| Formula | Symmetry | Case | Method | Remark | Result |
|---|---|---|---|---|---|
| TaW2Al | Fm-3m | - | RPA@PBEsol | doubtful: it includes the strain energy of another functional's geometry | ΔEf 0.15 eV atom⁻¹ |
| NbHf2Se2Te4 | No. 156 | - | MN12-SX | - | calculated VBM–CBM gap 0.00 eV |
| Li6PO5I | No. 216 | - | MS0 | doubtful | hole conductivity effective mass (directional harmonic mean) 3.362 mₑ |
| TaPtS2Se2 | P2/m | at 4 GPa | HSE06+D3(BJ) | - | N(E) within ~0.2 eV of EF 0.362 states/eV per atom |